formula; space group; system; method; Drude plasma frequency [eV]
ScIr3B2 (scandium iridium boride); P6/mmm; wavelength: 633, thickness: 10; PBEsol, from the optical spectrum; 3.94
Au4Si (gold silicide); I-42m; -; r2SCAN, from the optical spectrum; 3.54
Y-Ir-Ga compound Y3IrGa3; C2/m; -; r2SCAN, from the optical spectrum; 2.34
Fe-Ga compound Fe13Ga3; Pm-3m; -; r2SCAN, from the optical spectrum; 5.01